First-principles data

TlAgO2(11-20) slab [R-3m, rhombohedral] by r²SCAN+rVV10 → γ_surf 0.79 J m⁻²
ZrNb2Fe9(10-11) slab [P3m1, trigonal] by r²SCAN → γ_surf 2.56 J m⁻²
SrPt6B4(10-10) slab [P-3m1, trigonal] by r²SCAN → γ_surf 1.09 J m⁻²
Gd2NBr2 [P-3m1], (0001) surface by r²SCAN+rVV10 → γ_surf 0.13 J m⁻²